Simulation summary

## NaPb3PmO5 (space group P-6, #174)
r2SCAN meta-GGA results
remark: 4f moments left out
magnetic moment: 0.00 μB per atom

## NbGa3B2 (space group Pm, #6)
r2SCAN meta-GGA results
crystal density: 6.54 g/cm^3
ΔE vs. competing phases: 74 meV atom⁻¹
cohesive energy: 4.86 eV atom⁻¹
total density of states (TDOS) at EF: 0.31 per eV per atom

## MoCrGa8 (space group Pm-3m, #221), double counting: fixed, bands: pbesol, kelvin: 600
PBEsol+DMFT at 600 K with a fixed double counting, paramagnetic results
paramagnetic DMFT band gap: 0.0 eV
DMFT mass enhancement 1/Z: 1.11
linear specific-heat coefficient γ (DMFT, per f.u.): 1.9 mJ/(mol K²)
DMFT local moment m_loc on long timescales: 0.12 Bohr magnetons
instantaneous on-site magnetic moment m_inst (DMFT): 1.92 Bohr magnetons

## Pd2VGe (space group P63/mmc, #194), double counting: fixed, bands: pbesol, kelvin: 600
PBEsol+DMFT at 600 K with a fixed double counting, paramagnetic results
paramagnetic DMFT band gap: 0.0 eV
DMFT long-time local moment along one axis in the paramagnetic state, maximum over sites: 2.60 Bohr magnetons
maximum DMFT instantaneous local moment √⟨m_z²⟩: 2.99 Bohr magnetons

## SnS6 (space group P-1, #2)
r2SCAN+rVV10 results
volume per atom: 27.2 Å^3/atom

## TcNi2B2 (space group C2/m), (20-1) surface, no spin
r2SCAN meta-GGA results
work function φ: 4.56 eV

## Lu4TiN5 (space group I4/m, #87)
r2SCAN meta-GGA results
bulk modulus: 202 GPa

## HfV2C (space group I4/mmm, #139), double counting: fixed, bands: pbesol, kelvin: 600
PBEsol+DMFT at 600 K with a fixed double counting, paramagnetic results
paramagnetic DMFT band gap: 0.0 eV
DMFT mass enhancement 1/Z: 1.37
linear specific-heat coefficient γ (DMFT, per f.u.): 12.9 mJ/(mol K²)
DMFT long-time local moment along one axis in the paramagnetic state, maximum over sites: 0.40 Bohr magnetons
maximum DMFT instantaneous local moment √⟨m_z²⟩: 1.90 Bohr magnetons

## SrCaAu2As2 (space group P-62m)
r2SCAN+rVV10 results
formation energy per atom: -0.91 eV atom⁻¹

## TiTcO4 (space group P21212, #18)
a test of r2SCAN+U's magnetic order (no splitting calculated) results
remark: not an altermagnet
average altermagnetic spin splitting (HSE06): 0.000 eV

## AcPtPO (space group P4/nmm, #129), spin-restricted
r2SCAN+rVV10 results
formation energy per atom: -2.09 eV atom⁻¹

## Ti2MoGa (space group Fm-3m, #225)
r2SCAN meta-GGA results
bulk modulus: 163 GPa